Crystal & Symmetry & Case & Method & Remark & Result \\
\hline
loss of one I atom from adsorbed MoI$_2$ to the surface, forming MoI* and I*, on Si-terminated Mo$_3$Si(110) & - & - & rev-vdW-DF2 & this method missed its lab check & activation barrier relative to the adsorbed reactant 0.50 eV \\
reactant complex of the gas-phase abstraction Cu(iPr-amd) + Cl → Cu(CH3CH(CH2)NC(CH3)NCH(CH3)CH3) + HCl & - & doublet; iPr-amd: N,N'-diisopropylacetamidinate & r2SCAN-D4//ωB97X-D3(BJ) & not checked against measurements & enthalpy relative to the separated reactants at 298 K -378.1 kJ mol⁻¹ \\
zinc-blende GaAs & F$\bar{4}$3m & Au at the Ga position (Au$_{\mathrm{Ga}}$) & r2SCAN & this charge state isn't settled & nearest-neighbour distance d$_{NN}$ of Au (neighbour: As), charge 0 2.47 Å; displacement of Au from the lattice site in charge state 0 0.13 Å \\
the gas-phase dissociative ionization e⁻ + iPrCpH → iPrCp⁺ (rearranged) + H + 2 e⁻ & - & parent molecule: 1-isopropylcyclopentadiene & ωB97M-V//ωB97X-D3(BJ) & - & thermochemical reaction threshold ΔE(0 K) 10.44 eV \\
SiMe3(NMe2) adsorbed on diamond(100)-(2×1), with one H on each dimer atom & - & coverage 0.99 per nm², intact & r2SCAN+rVV10 & - & closest nonbonded H···H contact between adsorbate and surface 2.27 Å \\
adsorbate-free InN(11$\bar{2}$0) & - & reaction Ge (adatom) + In (top layer) → Ge (top layer) + In (adatom) (incorporation of an adatom), 1.40 nm² cell & HSE06-D3(BJ)//r2SCAN+rVV10 & not checked against measurements & incorporation energy, with negative values meaning that incorporation is favored -1.66 eV \\
SiH(NMe2)3 adsorbed on bare Ir(111) & - & coverage 0.98 per nm², intact & rev-vdW-DF2 & the same calculation in r2SCAN+rVV10 missed its lab check; at best metastable, as a reacted form is lower in r2SCAN+rVV10 & E$_{ad}$ (negative values indicate attraction to the surface) -1.56 eV \\
amorphous Al$_2$O$_3$ with 7.2 F atoms/nm² & - & Co atom (bonded to 7 C) of intact adsorbed CoCp(CO)2, coverage 0.90 per nm² & r2SCAN+rVV10 & one small patch, and a learned potential made the glass; the surface is metastable, as it has a lower form; a bond of the surface opens & shortest Co–C bond length 1.67 Å; maximum bond distance r$_{max}$(Co–C) 2.10 Å; z − z(top heavy atom of the adsorbate-free surface) 1.3 Å \\
Cl–Cs pair (neutral atoms, isolated) & - & lowest electronic state found, relative to the separate atoms & scalar-relativistic Hartree-Fock & not checked against measurements & interaction energy ΔE$_{int}$ at 0.6 Å 978.6 eV; interaction energy ΔE$_{int}$ at 0.7 Å 596.2 eV; interaction energy ΔE$_{int}$ at 0.8 Å 388.5 eV; interaction energy ΔE$_{int}$ at 0.9 Å 264.6 eV; interaction energy ΔE$_{int}$ at 1 Å 184.4 eV; interaction energy ΔE$_{int}$ at 1.1 Å 129.4 eV \\
the gas-phase reaction InCl2(SMe) → InCl2 + SMe & - & - & ωB97M-V//PBE0-D3(BJ) & not checked against measurements & ΔH$_{diss}$(298 K) of the bond 271.7 kJ mol⁻¹; ΔG$_r$ at 298 K and 1 bar 224 kJ mol⁻¹; ΔG$_r$ at 500 K and 1 bar 189 kJ mol⁻¹; ΔG$_r$ at 700 K and 1 bar 155 kJ mol⁻¹ \\
alpha-quartz SiO$_2$ & - & Si self-interstitial (Si$_{\mathrm{i}}$), charge +1, spin 1/2, about C1 symmetry & PBEsol on HSE06 geometries & the state is in doubt & net spin magnetization summed over all O sites 0.30 electrons; net spin magnetization summed over all Si sites 0.70 electrons \\
monoclinic ZrO$_2$ & - & Re at the Zr position (Re$_{\mathrm{Zr}}$), net spin 3 μB at charge 0 and 2 μB at charge -1 & r2SCAN & from an extrapolated curve; such barriers missed their lab check, and real ones can be far lower & classical barrier for electron capture at charge state 0 (configuration-coordinate diagram) 0.05 eV; Marcus activation energy for electron capture by the defect in charge state 0 0.05 eV \\
monoclinic HfO2 & P21/c & interstitial H next to interstitial O, charge 0, spin 1/2, about C1 symmetry, nucleus: Hf with 7 O at 2.04 to 2.24 Å, 4.32 Å from the atom with the most spin & r2SCAN on HSE06 geometries & this charge is never the stable one & local spin population from Voronoi analysis 0.003 electrons \\
TiN & Fm-3m & S migration by the interstitial mechanism, at rest S takes a site of N and pushes that atom out, at the highest saddle for diffusion in three dimensions, S next to 2 N and 2 Ti & r2SCAN & rough, from a coarse k-mesh & relaxation volume 22.2 Å3 \\
SnS-type GeS monolayer & - & at -2% strain along the armchair axis with the other axis held, uniform polarization reversal at fixed lattice & HSE06 on r2SCAN+rVV10 geometries & not checked against measurements; not at this method's own saddle & transition barrier between opposite polarization states 496.68 meV per 4-atom cell \\
TiO$_2$ (rutile) & - & (100) film clamped to the lattice of MoO2, space group C2, the ideal rutile cell's axes & LDA & not checked against measurements; one mode may be slightly unstable; undoped rutile TiO2 comes out much too soft & average a-axis polar displacement of titanium atoms 0.000 Å; site-averaged Ti polar displacement δ$_b$ 0.000 Å; average c-axis polar displacement of titanium atoms 0.000 Å; P$_{ion}$ (formal charges) 0.1 μC/cm² \\